DFT results

crystal; symmetry; method; result
MgGa2Se2S2; C2; DFT-PBEsol; "shear modulus (Hill average) 19.97 GPa; Young's modulus (Hill average) 51.70 GPa; Poisson's ratio (Hill average) 0.295; longitudinal speed of sound in a polycrystal 4.157 km/s; transverse speed of sound in a polycrystal 2.243 km/s"
Be4ZnS5; I-4m2; PET-OMat-S+D3(BJ) (machine-learned potential); "shear modulus (Hill average) 57.94 GPa; Young's modulus (Hill average) 144.3 GPa; elastic constant C11 182.6 GPa; elastic constant C12 30.81 GPa; elastic constant C13 67.65 GPa; elastic constant C33 153.6 GPa"
LaCsSeTe; R3m; PET-OMat-S (machine-learned potential); "shear modulus (Hill average) 14.84 GPa; Young's modulus (Hill average) 37.57 GPa; elastic constant C11 48.72 GPa; elastic constant C12 15.54 GPa; elastic constant C13 16.68 GPa; elastic constant C33 45.15 GPa"
Zr4C2TeSe; P-6m2; SevenNet-l3i5 (machine-learned potential); "shear modulus (Hill average) 60.53 GPa; Young's modulus (Hill average) 160.4 GPa; elastic constant C11 226.7 GPa; elastic constant C12 100.1 GPa; elastic constant C13 123.3 GPa; elastic constant C33 233.4 GPa"